First-principles data

Bi₃AuO₆ (P2/m, No. 10) by r²SCAN => effective mass of electrons 1.20 m_0
Ni₄TiGeO₈ (F4̄3m, No. 216) by r2SCAN+U => effective mass of electrons 0.43 m_0
Mg₃SbN (Pm3̄m, No. 221) by r²SCAN => effective mass of electrons 0.24 m_0
MgCdTeSe (Cc, No. 9) by r2SCAN+rVV10 => effective mass of electrons 0.17 m_0
RaZnOS (Cmcm, No. 63) by r²SCAN => effective mass of electrons 0.24 m_0
PuTa₃O₁₀ (Fddd, No. 70) by r²SCAN => effective mass of electrons 10.00 m_0
YBiOSe₂ (P4/nmm, No. 129) by r2SCAN+rVV10 => effective mass of electrons 0.20 m_0
MgCr₂HfS₆ (R3, No. 146) by r²SCAN => effective mass of electrons 1.20 m_0
C₆H₁₄N₄O₆Zn (P1̄, No. 2) by r2SCAN+rVV10 => effective mass of electrons 3.30 m_0
Hf₃Pt₃Sb₄ (I4̄3d, No. 220) by r²SCAN => effective mass of electrons 0.52 m_0
Sr3CaNp2N6 (C2/m) by r²SCAN => effective mass of electrons 0.79 m_0
KBa₂Al₂F₁₁ (I4/mmm, No. 139) by r²SCAN => effective mass of electrons 0.61 m_0
Cs₂CrBr₂Cl₂ (Cmce, No. 64) by r2SCAN+U+rVV10 => effective mass of electrons 3.10 m_0
CsTaS₃ (Pnma, No. 62) by r2SCAN+rVV10 => effective mass of electrons 1.30 m_0
CsScNpSe₅ (Cmcm, No. 63) by r2SCAN+rVV10 => effective mass of electrons 11.00 m_0
NaYCl₄ (P2/c, No. 13) by r2SCAN+rVV10 => effective mass of electrons 2.10 m_0